According to r²SCAN, Sc₃Ni₆Ga₂ (space group Im3̄m, #229) has an elastic stiffness C11 of 192 GPa, an elastic stiffness C12 of 90.1 GPa and an elastic stiffness C44 of 89.5 GPa.
According to r²SCAN+U+rVV10, C₁₄H₂₆Mo₂N₃NaO₁₇ (space group P1, #1) has a Bader volume averaged over Na sites of 8.4 Å3, a Bader volume averaged over Mo sites of 10.1 Å3, a Bader volume averaged over C sites of 6.5 Å3, a Bader volume averaged over O sites of 17.0 Å3, a Bader volume averaged over N sites of 8.6 Å3 and a Bader volume averaged over H sites of 4.4 Å3.